Within r2SCAN, Pb2TaSnO6 (P4/mmm) is found to have a formation energy per atom of -1.90 eV/atom.

CuFeV2O7 (C2) was studied in PBEsol, where its formation energy per atom equals -1.86 eV/atom.